DFT results

[PET-OMAD-S (machine-learned potential)] KAgInCl6 in C2: softest optical mode frequency at q = 0 (negative if unstable) = 40.76 cm⁻¹
[HSE06] rhombohedral GST124 in R3m, #160: calculated smallest valence-to-conduction band gap at the same k-point = 0.465 eV
[HSE03] WMo2O6 in P42/mnm, (100) surface, 9.8 Å film (remark: doubtful: it includes the strain energy of another functional's geometry): surface energy per unit area = 1.28 J/m²
[HSEsol+SOC] ZnSb2 in P21/c: calculated smallest valence-to-conduction band gap at the same k-point = 0.738 eV